Task: estimate the PBEsol+DMFT result for CaMnCr4Se8 (F-43m) (+1% uniaxial strain along [111]).
Answer: largest long-lived d-shell local moment in the paramagnetic state 4.797 Bohr magnetons and largest instantaneous d-shell magnetic moment 4.820 Bohr magnetons

Q: What does PBEsol+DMFT give for nickel(II) stannate (#148) (-2.25% strain along the [11-20] axis, no transverse cell relaxation)?
A: The largest long-lived d-shell local moment in the paramagnetic state is 1.885 Bohr magnetons and the largest instantaneous d-shell magnetic moment is 1.916 Bohr magnetons.